DFT results

PET-MAD-S 1.6+D3(BJ) (machine-learned potential) gives cubic caesium hexachloroplumbate(IV) in Fm-3m, #225 ((001) in-plane biaxial strain of +1.2%) an energy difference ΔE with respect to the unstrained lattice of 0.346 meV per atom and a mean in-plane stress σ∥ (positive = tensile) of 0.175 GPa.

PBE+D3 gives GaAlN2 in P4/mmm (+2.4% biaxial strain in the (001) plane, other dimensions held) an energy difference ΔE with respect to the unstrained lattice of 16.30 meV per atom and a mean in-plane stress σ∥ (positive = tensile) of 11.49 GPa.

DFT-r2SCAN gives tetragonal B2 C1 La1 Rh2 in I4/mmm, #139 a ρλ product along [001] of 21.79 10⁻¹⁶ Ω m².

DFT (LDA) predicts that tetragonal In1 N3 Sc2 in I4/mmm, #139 ((001) in-plane biaxial strain of -0.75%) (remark: doubtful) has a hole effective mass (harmonic mean over directions) of 0.467 m_e.